First-principles data

| Formula | Symmetry | System | Method | Remark | Migration barrier for diffusion within the (010) plane (without zero-point energy) [eV] | Migration barrier for diffusion within the (010) plane (with zero-point energy from r2SCAN) [eV] |
|---|---|---|---|---|---|---|
| orthorhombic ZrSi₂ | Cmcm, no. 63 | Fᵢ migration | RPBE on rescaled r2SCAN geometries | not checked against measurements | 0.49 | 0.46 |